Simulation summary

formula, method, remark, "ETS − EIS, with the reactants adsorbed separately as the initial state [eV]"
cyclo[C(CH(CH3)2)CHCHC(CH3)(O)CHCH]_ad + O_ad → cyclo[C(CH(CH3)2)CHCC(CH3)(O)CHCH]_ad + OH_ad on the (10-15) surface of Ru, r²SCAN+rVV10//rev-vdW-DF2, the same calculation in rev-vdW-DF2 missed its lab check; a much lower path may exist, 1.77